Computed values

[r2SCAN] PdIn on Si(110): interfacial energy = 0.48 J m⁻²
[r2SCAN] Sc contact to Cd2SeTe(110): interfacial energy = -1.63 J m⁻²
[r2SCAN] IrO2 contact to diamond(001): interfacial energy = 2.67 J m⁻²
[r2SCAN] VPd2 on 6H-SiC(000-1): interfacial energy = 1.17 J m⁻²